Simulation summary

the gas-phase oxidative addition CoH(PF3)3 + CH4 → CoH2(CH3)(PF3)3 by ωB97X-D3(BJ) -> Hirshfeld partial charge on the Co atom of the first reactant -0.18 e, reacting C-H bond distance in reactant 2 1.10 angstrom, MBO(C–H) for the reacting bond in the second reactant 1.00, carbon partial charge in reactant 2 (Hirshfeld scheme) -0.17 e